Sc2FeRu3 (R-3m) by DFT-r2SCAN -> unscreened plasma energy of free electrons 3.88 eV, least unscreened plasma energy over polarisations 3.46 eV, lowest plasmon 9.79 eV, plasmonic quality −ε1/ε2 at 633 nm 0.34, sunlight absorbed by an opaque piece 33 %, daylight through a 10 nm film 13 %
CuZnP2O7 (P-1) by DFT-r2SCAN -> elastic constant (C11) 182 GPa, elastic constant (C12) 120 GPa, elastic constant (C13) 103 GPa, elastic constant (C22) 282 GPa, elastic constant (C23) 83.9 GPa, elastic constant (C33) 159 GPa
YTi2Nb (P4/mmm) by DFT-r2SCAN -> mean Bader basin volume (Y) 20.0 Å³, mean Bader basin volume (Ti) 19.2 Å³, mean Bader basin volume (Nb) 26.2 Å³
Ba5Al5P (P-6m2) by DFT-r2SCAN (remark: metallic, and in good metals electrons carry most of the heat) -> bulk over shear modulus 1.67, longitudinal sound speed 3.76 km/s, transverse sound speed 2.17 km/s, mean sound speed 2.41 km/s, Debye temperature 230 K, minimum lattice thermal conductivity 0.46 W/(m K)
Li4SBr2 (P4122) by DFT-r2SCAN -> calculated band gap 3.67 eV
Cu3Ag3Zn2 (Amm2) by DFT-r2SCAN -> absorption of a small sphere in water (400 to 700 nm) 26 μm²/μm³, absorption of a small sphere in water (700 to 1350 nm) 1.2 μm²/μm³
K2Rh2USe6 (C2/m) by DFT-HSE06 -> calculated least direct gap 1.70 eV
Ta3MoFe2 (P4/mmm) by DFT-r2SCAN -> largest spin moment within a sphere 1.60 μB
Y4Ni3Ge (Pmm2) by DFT-r2SCAN -> states at the Fermi level 0.72 per eV per atom
Ni3Rh4Si (I4/mmm) by DFT-r2SCAN -> resistivity times mean free path along worst axis 12.0 ×10⁻¹⁶ Ω m², spin polarisation of current -5 %
Rh4ZnGe2 (P4/mmm) by DFT-r2SCAN -> nearest neighbours (Rh–Ge) 2.52 Å, nearest neighbours (Rh–Zn) 2.55 Å
MgGa2Cl6 (C2/c) by r2SCAN+rVV10 -> field gradient Vzz (Mg) -1.74 ×10²¹ V/m², field gradient's asymmetry (Mg) 0.61, quadrupole coupling size (Mg) 8.37 MHz, highest NQR line (Mg) 2.36 MHz, field gradient Vzz (Ga) -11.0 ×10²¹ V/m², field gradient's asymmetry (Ga) 0.59
PtInGa4 (P21/m) by DFT-r2SCAN -> plasma frequency 5.80 eV, rms Fermi velocity 8.98 ×10⁵ m/s, resistivity times mean free path 14.0 ×10⁻¹⁶ Ω m², lowest plasma frequency 4.60 eV, highest plasma frequency 7.39 eV, resistivity times mean free path along best axis 9.12 ×10⁻¹⁶ Ω m²
CuMgMn3O8 (C2/m) by r2SCAN+U -> electron density of states mass 4.2 m_e, effective density of conduction states at 300 K 2.2e+20 per cm³, distance to the next conduction band of its spin 0.04 eV, distance to the conduction bottom of the other spin 0.51 eV, hole mass 2.7 m_e, hole density of states mass 2.6 m_e
TaS2 (C2/m) by r2SCAN+rVV10 -> mean Bader basin volume (Ta) 12.1 Å³, mean Bader basin volume (S) 23.2 Å³
Sillén X1 phase BaBiO2Br by DFT-r2SCAN -> electron effective mass 0.80 m_e